Calculated properties

the study of adsorption in HSE06+D4 (starting from r2SCAN's structures) predicts that the C16H12N2ClF (001) surface in No. 2 has an energy of adsorption of H2O from the D4-corrected HSE06 hybrid functional of -0.27 eV.